* trigonal W3MoS5Te3 (P3m1, trigonal), neutral Te-site vacancy (site 1 of 3), vs. pure elements, 36 atoms/cell: LDA (remark: doubtful: it includes the strain energy of another functional's geometry) ΔEf 2.2 eV